Calculated properties

Compound, Symmetry, Case, Functional, Remark, Highest zone-center phonon [cm-1]
Ca2PdNiZn, Imm2, -1.5% equibiaxial strain in (001), DFT-r2SCAN, without LO-TO splitting, 219
CuAl2PS2, I-4m2, -, WC, without LO-TO splitting, 465
InGa5As6, P31m, -, MACE-MPA-0 (machine-learned potential), without LO-TO splitting, 247
HfCoGe2, P4/nmm, +4.5% equibiaxial strain in (110), PET-OMat-S (machine-learned potential), without LO-TO splitting, 285
IrNiGe2, Pmc2_1, -, PET-OMat-S (machine-learned potential), without LO-TO splitting, 259
ScInN2, C2/m, -, DFT-r2SCAN, without LO-TO splitting, 600
IrPS, Pmn2_1, -, DFT-PBEsol, without LO-TO splitting, 504
ScRhPdCd, F-43m, -, DFT (LDA), without LO-TO splitting, 219